zirconium sulfide Zr3S (space group Cmcm, orthorhombic), (010)-oriented surface, 5.0 Å thick | r²SCAN | near-Fermi-level density of states (DOS, window half-width ≈ 0.2 eV): 1.210 states/eV per atom
barium tin oxide Ba2Sn3O8 (space group C2/m, monoclinic), (110)-oriented surface, 17.1 Å thick | r²SCAN | EA: 2.5 eV